ordered Cs0.5K0.5HBr2 in I422, No. 97
functional: OFR2
electron effective mass: 0.37 m_0

Ag2SiSeTe2 in Cmc21, No. 36, (100)-plane biaxial strain: -0.8%
functional: DFT (PBEsol)
electron effective mass: 0.08 m_0

ScBiO3 in R3m, No. 160
functional: DFT (PBEsol)
electron effective mass: 0.32 m_0

Zn3S2Te in P63mc, No. 186
functional: DFT (r2SCAN)
electron effective mass: 0.18 m_0

TiSn3S7Se in R3m
functional: DFT (PBEsol)
electron effective mass: 0.63 m_0

PbK2Br6 in I4/m, No. 87
functional: DFT-LDA
electron effective mass: 0.25 m_0

Ag2BaSiS3Se in Cmm2, No. 35
functional: TASK
electron effective mass: 0.28 m_0

C9H9ClN2O2 in P-1, No. 2, (001)-plane biaxial strain: +2.4%
functional: r2SCAN+D3(BJ)
electron effective mass: 2.64 m_0

C10H8As3O6Nb in C2
functional: rev-vdW-DF2
electron effective mass: 1.03 m_0

C6H4ClN3 in P-1, No. 2, at p = 0.5 GPa
functional: optPBE-vdW
remark: doubtful
electron effective mass: 3.77 m_0

Sn3Sr4O10 in I4/mmm, No. 139, (100)-plane biaxial strain: +2.4%
functional: DFT (PBEsol)
electron effective mass: 0.28 m_0

NbZnAgO4 in I-4, No. 82, (001)-plane biaxial strain: -0.75%
functional: DFT (PBEsol)
electron effective mass: 0.61 m_0

Cu2BeGeS4 in I-4, No. 82
functional: DFT (r2SCAN)
electron effective mass: 0.43 m_0

ordered ZnSn0.5Ge0.5N2 in Pmn21, No. 31
functional: GLLB-SC
electron effective mass: 0.14 m_0

CdTe in P42/mnm, No. 136
functional: DFT (PBEsol)
electron effective mass: 0.07 m_0
experiment: CdTe (zincblende, F-43m): electron mass = 0.1 m_e

C5H8NO3PS in P21/c, No. 14
functional: r2SCAN+D3(BJ)
remark: doubtful
electron effective mass: 8.18 m_0

AuBa2P in R3m, No. 160
functional: DFT (r2SCAN)
electron effective mass: 0.44 m_0

C22H24S2 in P-1, No. 2
functional: PBEsol+D3(BJ)
remark: doubtful
electron effective mass: 4.51 m_0

Se7O6F30 in R-3, No. 148
functional: DFT-LDA
electron effective mass: 1.63 m_0

GaNaGeSe4 in I-4, No. 82
functional: GAM
electron effective mass: 0.29 m_0

ordered Cd0.5Zn0.25Hg0.25Te in Pmm2, No. 25
functional: N12
remark: doubtful: the gap is so narrow that the bands may be inverted
electron effective mass: 0.03 m_0

Ga2S2Te in I41md, No. 109, (110)-plane biaxial strain: -3%
functional: DFT (r2SCAN)
remark: doubtful
electron effective mass: 0.41 m_0

KHI2 in R-3m, No. 166
functional: DFT (PBEsol)
electron effective mass: 0.45 m_0

LiCsTeBr4Cl2 in C2, No. 5, at p = 8 GPa
functional: DFT (r2SCAN)
remark: doubtful
electron effective mass: 1.79 m_0